titanium substituted for ruthenium at the coincidence interface of RuAl(110) and oxygen-terminated alpha-quartz SiO2(0001), solute substitution for Ru at a distance of 2.5 Å from the interface plane, one solute per 1.26 nm², 10:6 surface-cell coincidence, 0° rotation, strain on SiO2 1.1% and -1%
functional: DFT-r2SCAN
remark: not checked against measurements; an idealized interface, with no sites tried inside the SiO2; the partner has distorted; may not be fully relaxed; the host has moments that may be an artifact; the interface was relaxed in a higher electronic state
segregation energy E_seg (zero: solute substituting in bulk RuAl, negative: bound): -2.35 eV

Co at a Ru site of the [-111] Σ7 (321) symmetric tilt grain boundary in RuAl with the CsCl structure, solute swapped for a Ru atom 2.9 Å from the plane of the boundary, one per 1.00 nm² of boundary area
functional: DFT-r2SCAN
remark: not checked against measurements
segregation energy E_seg (zero: solute substituting in bulk RuAl, negative: bound): 0.07 eV

Al substituting for Ru at the coincidence interface of RuAl(110) with Ti(0001), one antisite atom per 1.26 nm², matched at 10:18 surface cells, rotated by 5.3°, Ti strained by -2.2% and -4.2%
functional: DFT-r2SCAN
remark: not checked against measurements; an idealized interface, with no sites tried inside the Ti; a lower structure may exist; a lower, rearranged form isn't counted
E_seg,min (from a substitutional site in bulk RuAl, negative if bound): 0.24 eV